When Pt$_{3}$TeSe$_{2}$ [P$\bar{3}$m1] (spin-orbit: if heavy) is calculated with Ziman's formula (on r²SCAN's electron-phonon coupling, with PBEsol's spin-orbit correction), the temperature coefficient of the phonon-limited resistivity at 300 K (r2SCAN, with any spin-orbit correction) is 0.351 % per K.
When Ta$_{2}$Nb$_{4}$GaAl$_{3}$ [Amm2] (spin-orbit: if heavy) is calculated with Ziman's formula (on r²SCAN's electron-phonon coupling, with PBEsol's spin-orbit correction), the temperature coefficient of the phonon-limited resistivity at 300 K (r2SCAN, with any spin-orbit correction) is 0.376 % per K.
When LuHf2B2N2 [R-3m] (spin-orbit: if heavy) is calculated with Ziman's formula (on r²SCAN's electron-phonon coupling, with PBEsol's spin-orbit correction), the temperature coefficient of the phonon-limited resistivity at 300 K (r2SCAN, with any spin-orbit correction) is 0.470 % per K.
We ran Ziman's formula (on r²SCAN's electron-phonon coupling, with PBEsol's spin-orbit correction) on HfZr2Pd3Pt6 [P4/mmm] (spin-orbit: if heavy) and found that its temperature coefficient of the phonon-limited resistivity at 300 K (r2SCAN, with any spin-orbit correction) is 0.355 % per K.